First-principles data

[HSE06] diamond cubic Si in Fd-3m, interstitial Nb, charge +1, spin 1, about C3v symmetry, nucleus: Si with 4 Si at 2.33 to 2.44 Å and 1 Nb at 2.49 Å, 2.49 Å from the atom with the most spin, mean of 3 alike (remark: sensitive to the k-mesh): net spin on the atom (in its Voronoi cell) = 0.046 electrons, net s spin on the atom (in its PAW sphere) = -0.004 electrons, net p spin on the atom (in its PAW sphere) = -0.008 electrons, net d spin on the atom (in its PAW sphere) = 0.015 electrons